Task: estimate the r²SCAN result for dolomite-type B₂BaO₆Sn.
Answer: absolute value of the nuclear quadrupole coupling constant of oxygen 4.89 MHz and frequency of the uppermost O NQR line 1.30 MHz

Task: estimate the r²SCAN result for Al₂Cu₂HfPd₂Zr (P4̄m2).
Answer: unscreened plasma frequency 3.97 eV, RMS Fermi velocity 5.16 ×10⁵ m/s, product of electrical resistivity ρ and carrier mean free path λ 16.8 ×10⁻¹⁶ Ω m², smallest principal plasma frequency 3.97 eV, largest intraband plasma frequency 3.98 eV and ρλ product along the best axis 16.7 ×10⁻¹⁶ Ω m²

Q: What does r²SCAN give for lithium gallium nitride (Ia3̄)?
A: The G is 97.0 GPa, the Young's modulus E is 224 GPa, the transverse contraction ratio is 0.16, the mass density is 3.61 g cm⁻³, the K is 108 GPa and the universal anisotropy index (5G_V/GR + KV/KR − 6) is 0.13.
Experimentally, it has a density of 3.35 g/cm³ (powder).

Q: What does r2SCAN+U give for CdF₆Li₂Ni (R3)?
A: The depth of the other spin channel's band edge below the valence band maximum is 0.06 eV and the width of the fully spin-polarized energy window above the CBM is 0.07 eV.

Q: What does r2SCAN+U give for BaFeIrO6 (P312)?
A: The partial DOS of Ba 5d states at EF per eV and Ba atom is 0.024, the partial DOS of Fe 3d states at EF per eV and Fe atom is 0.071, the partial DOS of Ir 5d states at EF per eV and Ir atom is 0.38 and the partial DOS of O 2p states at EF per eV and O atom is 0.12.

Task: estimate the r²SCAN result for Ca₂GaO₆Pt (P2₁/c).
Answer: calculated band gap Eg 0.00 eV

Task: estimate the r2SCAN+rVV10 result for AsCdInS (R3m).
Answer: band gap pressure coefficient 54.1 meV/GPa, calculated dE_g/d ln V -3.29 eV, calculated direct-gap volume deformation potential aV -3.29 eV and K 60.8 GPa

Task: estimate the r2SCAN+rVV10 result for RbAgAl2I8 (P-3).
Answer: cell volume per atom 39.2 Å³ per atom

Task: estimate the r²SCAN result for CoFeZr₂ (P4/mmm).
Answer: partial DOS of Zr 4d states at EF per eV and Zr atom 0.43, partial DOS of Fe 3d states at EF per eV and Fe atom 0.47 and partial DOS of Co 3d states at EF per eV and Co atom 0.21

Task: estimate the r²SCAN result for MgPd₅Sc₂ (Pbam).
Answer: cell volume per atom 16.1 Å³ per atom

Q: What does r²SCAN give for Co₃Ti₂Zr (P4/mmm)?
A: The CIE L* is 76, the a* value is 1, the b* value is -4 and the CIE 1976 a,b chroma is 4.

Q: What does r²SCAN give for Ba₂InO₆Te (Fm3̄m)?
A: The ε2 at 0.5 eV excluding the intraband (Drude) term is 0.00, the ε2 at 0.75 eV excluding the intraband (Drude) term is 0.00, the ε2 at 1 eV excluding the intraband (Drude) term is 0.00, the ε2 at 1.25 eV excluding the intraband (Drude) term is 0.13, the ε2 at 1.5 eV excluding the intraband (Drude) term is 3.3 and the ε2 at 2 eV excluding the intraband (Drude) term is 1.3.

Task: estimate the r2SCAN+rVV10 shifted to the HSE06 gap result for Cl₄InNbO (C2).
Answer: refractive index in the long-wavelength limit 2.29, high-frequency dielectric constant 5.26, n at 589 nm 2.89, Δn (long-wavelength limit) 0.337, birefringence at 589 nm 1.283 and threshold energy for direct absorption of 1 per micrometer 2.14 eV

Q: What does r²SCAN give for Fe₅Ti (Cmmm)?
A: The total magnetic moment per atom is 1.74 μ_B/atom.

Task: estimate the r2SCAN+rVV10 result for CeKS₄V (P2₁/m).
Answer: electric field gradient Vzz at K 0.69 ×10²¹ V/m², EFG asymmetry parameter η at the K site 0.19, absolute value of the nuclear quadrupole coupling constant of potassium 1.01 MHz, frequency of the uppermost K NQR line 0.509 MHz, electric field gradient Vzz at V 3.00 ×10²¹ V/m² and EFG asymmetry parameter η at the V site 0.69

Task: estimate the r2SCAN+rVV10 result for Ba₃Cu₂Sb₄ (C2/m).
Answer: absorption cross section per unit volume of a small sphere in water from 400 to 700 nm 17 μm²/μm³ and absorption cross section per unit volume of a small sphere in water from 700 to 1350 nm 4.4 μm²/μm³

Q: What does r²SCAN give for Cu₂Na₃O₄ (P2₁/c)?
A: The Cu–O nearest-neighbor distance is 1.81 Å and the Na–O nearest-neighbor distance is 2.25 Å.

Task: estimate the r²SCAN result for Ac5Am (Cmmm).
Answer: ρλ product along the least favorable axis 30.7 ×10⁻¹⁶ Ω m² and charge-current spin polarization Pj 11 %

Task: estimate the r²SCAN result for Zr3Co2In2 (Cmmm).
Answer: cell volume per atom 19.0 Å³ per atom

Q: What does r2SCAN+U give for Mg2Mn2Ta2O9 (P-3c1)?
A: The G is 69.1 GPa, the Young's modulus E is 182 GPa, the transverse contraction ratio is 0.31, the mass density is 6.52 g cm⁻³, the K is 161 GPa and the universal anisotropy index (5G_V/GR + KV/KR − 6) is 0.28.

Task: estimate the r2SCAN+U result for CeInSn2Br8 (P2/m).
Answer: Sn–Br nearest-neighbor distance 2.89 Å, Ce–Br nearest-neighbor distance 2.93 Å and In–Br nearest-neighbor distance 3.20 Å

Q: What does r2SCAN+U give for As₂O₈VYb (C2/m)?
A: The cell volume per atom is 12.7 Å³ per atom.

Q: What does r²SCAN give for maleevite (B₂BaO₈Si₂)?
A: The B/G is 1.28, the P-wave velocity VP is 6.43 km s⁻¹, the shear sound velocity is 3.98 km s⁻¹, the average speed of sound is 4.39 km s⁻¹, the Debye temperature (ΘD) is 576 K and the theoretical minimum κL is 1.6 W/m-K.

Q: What does r²SCAN give for Ga₉Ir₂ (Pc)?
A: The partial DOS of Ir 5d states at EF per eV and Ir atom is 0.19, the partial DOS of Ga 4s states at EF per eV and Ga atom is 0.044 and the partial DOS of Ga 4p states at EF per eV and Ga atom is 0.17.

Q: What does r²SCAN give for BiTeTi₃ (P2₁/m)?
A: The d ln μ/d ln V of the magnetic moment μ is 2.81 and the K is 54.1 GPa.

Task: estimate the r²SCAN result for Ga₃GeRhY (I4mm).
Answer: ρλ product along the least favorable axis 49.5 ×10⁻¹⁶ Ω m²

Q: What does r²SCAN give for AgAuP₃ (C2/m)?
A: The CBM effective mass is 0.22 m_0.

Q: What does r²SCAN give for Au₂PtZn₈ (C2/m)?
A: The D(EF) with spin-orbit interaction is 0.25 per eV per atom.

Task: estimate the r²SCAN result for MgHf3Co4 (R-3m).
Answer: absorption cross section per unit volume of a small sphere in water from 400 to 700 nm 11 μm²/μm³ and absorption cross section per unit volume of a small sphere in water from 700 to 1350 nm 6.9 μm²/μm³

Q: What does r²SCAN give for gamma-titanium monohydride (P4₂/mmc)?
A: The N(EF) is 0.44 per eV per atom.

Task: estimate the r²SCAN result for CSbSc₃ (Pm3̄m).
Answer: partial DOS of Sc 3d states at EF per eV and Sc atom 0.85, partial DOS of C 2p states at EF per eV and C atom 0.083, partial DOS of Sb 5s states at EF per eV and Sb atom 0.014 and partial DOS of Sb 5p states at EF per eV and Sb atom 0.085

Q: What does r²SCAN give for BaPdSi₃Sr (Fmmm)?
A: The formation energy per atom is -0.66 eV atom⁻¹.